crystal; space group; case; theory; average DOS within approximately ±0.2 eV of the Fermi level [states/eV per atom]
Zn3Sb2; Pn-3m; at 4 GPa; PBEsol; 0.194